Task: estimate the TASK on r²SCAN+rVV10 geometries result for 2H-MoTe2 (P63/mmc) substitutionally doped with titanium to 5.4×10²⁰ cm⁻³ (4.17% of the molybdenum sites) (bulk layered host, neutral dopants in periodic supercell geometry, lattice held at undoped r2SCAN+rVV10 values, site sym. mm2, w/o SOC) (remark: not checked against measurements; another form is close in energy, and other methods may prefer it).
Answer: titanium character of the conduction band edge 1.3 % and CBM spin splitting (minority − majority) 0.077 eV